First-principles data

Formula; Functional; Remark; Thermochemical threshold energy at 0 K [eV]
gas-phase dissociative ionization e⁻ + SiH3(NHMe) → SiH3 + NHMe⁺ (rearranged) + 2 e⁻; B2GP-PLYP-D3(BJ)//ωB97X-D3(BJ); not checked against measurements; 10.00
gas-phase dissociative electron attachment e⁻ + La(SMe)3 → La(SMe)2 + SMe⁻; B2GP-PLYP-D3(BJ)//ωB97X-D3(BJ); not checked against measurements; 2.17
fragmentation of an isolated Pt(CO)2(PF3) molecule into Pt(CO)(PF3)⁻ and CO upon electron attachment; ωB97M-V//ωB97X-D3(BJ); not checked against measurements; 0.19
fragmentation of an isolated As(NH2)2 molecule into As(NH2)⁻ and NH2 upon electron attachment; ωB97M-V//ωB97X-D3(BJ); not checked against measurements; 2.13